Q: What does RS-DDH give for SnLi2I6 (R-3, No. 148)?
A: The theoretical VBM–CBM gap is 2.4 eV.